According to ωB97M-V//ωB97X-D3(BJ), gaseous SiH3(dmp) (name: (3-dimethylaminopropyl)silane) has a N 2p share of the orbital emptied by vertical ionization of 61 %, a H 1s share of the orbital emptied by vertical ionization of 26 %, a C 2p share of the orbital emptied by vertical ionization of 8 % and a root-mean-square radius of the orbital emptied by vertical ionization of 1.8 Å. At the rev-vdW-DF2 level, the surface reaction CH3Cl* → CH3* + Cl* on the Ni-terminated δ-Ni2Si(100) surface (axes b < a < c) shows a C-Cl distance in the transition state (breaking bond) of 2.33 Å, a magnitude of the transition state's imaginary frequency (rigid slab) of 425 cm-1, a net Bader charge on the adsorbate in the transition state of -0.24 e and a zero-point correction to the forward barrier of -0.09 eV. According to HISS, interstitial O near the interface of amorphous SiO2 on amorphous InGaZnO4 (model 2) (1.1 Å into the amorphous InGaZnO4 from interface 2, bonded to 2 In + 1 Zn at charge +2, bonded to 2 In + 1 Zn at charge -2) (remark: one site in one model; a metastable level in HSE06; the glass itself may hold the carrier; the defect moves or rebonds away from this site; not converged with the cell's size; the same calculation in HSE06 missed its lab check) has a transition level above valence band of amorphous InGaZnO4 (0/-1) of 2.71 eV. According to B3LYP-D4/C-PCM, the intermediate in the aqueous cleavage of the Si-O bond of Si(OH)3-OSO2OH (a cluster model of SiO2 in sulfuric acid) by water (3 further explicit waters, in pure water, associative path; at this point: adduct) has a Si-O distance (bond to the leaving group) of 1.752 Å. At the rev-vdW-DF2 level, single Mg atom on freestanding 1H-TaS2 monolayer with an S divacancy formed by removing the top and bottom S atoms of one column (where it lands, in a periodic sheet of 46 atoms) shows a work function (on the atom's side) of 5.35 eV. At the scalar-relativistic MP2 level, an isolated system of one neutral copper atom and one neutral platinum atom (lowest electronic state found, relative to the separate atoms) (remark: not checked against measurements; lacks spin-orbit coupling, which matters here) shows an interaction energy (2 Å apart) of -1.723 eV and an interaction energy (2.2 Å apart) of -2.553 eV. According to RPBE//rev-vdW-DF2, the elementary step acac* + CH3CH2OH* -> Hacac* + CH3CH2O* on the Mo(110) surface (Hacac: acetylacetone (enol), acac: acetylacetonate) (remark: not checked against measurements) has a reaction energy (each species adsorbed separately) of -0.14 eV. At the r2SCAN+rVV10 level, H2O adsorbed on a full inhibitor layer of trimethoxy(propyl)silane (bound by Si(nPr)(OMe)3 + H* → SiC5H13O2* + CH4O; 2.0 per nm²) on a-TiO2 with an OH site density of 4.1 sites/nm² (1.46 nm² cell) (remark: one patch of a glass that a learned potential made; the reference surface relaxed to a lower form) shows a change in the cell's dipole moment on adsorption (positive if its positive end points outward) of 0.11 e Å, a zero-point correction to the adsorption energy of 0.11 eV and a harmonic entropy of adsorption (250 °C, 1 bar) of -146 J/(mol K). According to r2SCAN+rVV10//rev-vdW-DF2, CH2CH(CH2)O on Ir(211) (remark: the same calculation in rev-vdW-DF2 missed its lab check) has a formation energy (against CH4(g), H2O(g) and H2(g)) of 2.21 eV. According to PBE0-D3(BJ), gaseous VCl3(OH) has a dipole moment of 1.94 D, a HOMO energy of -7.87 eV, a calculated HOMO-LUMO gap of 3.60 eV, a zero-point energy of 45.5 kJ/mol, a standard entropy at 298 K of 378 J/(mol K) and a harmonic wavenumber of the strongest infrared band of 491 cm-1. At the r2SCAN+rVV10 level, the reaction OH(surface) + 1/2 Cl2(g) → Cl(surface) + 1/2 O2(g) + 1/2 H2(g) on hydroxylated bixbyite Y2O3(111), with 3.1 bridging OH per nm², after replacing 3.1 OH per nm² by Cl (1.94 nm² cell) (remark: not checked against measurements) shows a mean reaction energy (from zero up to this coverage) of 0.79 eV. At the hybrid DFT (HSE06) level, polar orthorhombic (Pca21) Hf0.5Zr0.5O2 with Dy on 12.5% of the cation sites and compensating vacancies on 3.12% of the O sites (stress-free, one quasi-random Hf14Zr14Dy4O62 cell, single domain, axis 1 the long one and 3 along the polarization as counted from fluorite) (remark: not checked against measurements) shows an elastic constant C11 of 313 GPa, an elastic constant C22 of 384 GPa, an elastic constant C33 of 387 GPa, an elastic constant C23 of 130 GPa, an elastic constant C13 of 101 GPa and an elastic constant C12 of 132 GPa.